Simulation summary

| compound | symmetry | case | method | remark | result |
|---|---|---|---|---|---|
| CoPtPdNi5 | P4/mmm | - | rSCAN | - | net magnetization 0.8 μB per atom |
| Pb₃CGe₂ | P-4m2, No. 115 | - | MACE-MPA-0 (machine-learned potential) | - | elastic stiffness constant C44 21.96 GPa; ν_VRH 0.339; speed of sound (longitudinal, polycrystalline) 2.899 km s⁻¹; transverse sound velocity vt of the polycrystalline aggregate 1.431 km s⁻¹; elastic Debye temperature θD 159.4 K |
| CeNi | Cmcm | - | r²SCAN | - | cell volume per atom 20 A^3/atom |
| Co7Sn | Fm-3m | on the lattice of Rh7Sn | r²SCAN | - | net magnetization 1.6 μB per atom |
| TiZrHfSiSe₈ | I-4, No. 82 | - | MACE-MPA-0+D3(BJ) (machine-learned potential) | - | elastic stiffness constant C11 80.17 GPa; elastic stiffness constant C12 106.5 GPa; elastic stiffness constant C13 50.71 GPa; elastic stiffness constant C33 121.2 GPa; elastic stiffness constant C44 -23.53 GPa |
| Ni₉Co₂Pt | P4/mmm, No. 123 | 4 GPa | MACE-MPA-0 (machine-learned potential) | - | elastic stiffness constant C44 143.0 GPa; ν_VRH 0.307; speed of sound (longitudinal, polycrystalline) 6.131 km s⁻¹; transverse sound velocity vt of the polycrystalline aggregate 3.236 km s⁻¹; elastic Debye temperature θD 481.3 K |
| HfZrSr₂O₆ | Fm-3m, No. 225 | keeping the Sr₂ZrTiO₆ lattice | mTASK | - | electron effective mass 0.48 m0 |
| NiAuIn4 | P4/mmm | - | PET-OMat-S (machine-learned potential) | without LO-TO splitting | maximum zone-center phonon frequency (no LO-TO splitting) 169 cm⁻¹ |
| In₂SbAsS₆Se₂ | P1, No. 1 | - | GGA-PBEsol | doubtful | harmonic mean of the directional hole effective masses 1.087 m0 |
| VMgS₂ | C2/m, No. 12 | - | PBEsol+SOC | - | net magnetization 0.0 μB per atom |
| TbCs₃F₆ | Fm-3m, No. 225 | - | HSE06+SOC | - | largest single-site spin moment (m_max) 5.809 μ_B; largest absolute orbital contribution to an atom's magnetic moment 1.208 μ_B |
| Hf4ZrN4 | I4/m | -1.5% biaxial strain in the (001) plane | HSE | doubtful: the average over energy may be far from the value at the Fermi level itself, and can even change the other way | D(E) averaged from about 0.2 eV below to about 0.2 eV above EF 0.377 states/eV per atom |